Computed values

crystal, symmetry, theory, maximum local moment m_max [μ_B], saturation magnetization [T], absolute DOS spin polarization at E_F [%], FM stabilisation energy against the most favourable competing order [meV per magnetic atom]
Sr2CuFeO6, P4/mmm, DFT-r2SCAN, 2.83, 0.00, 0.0, -10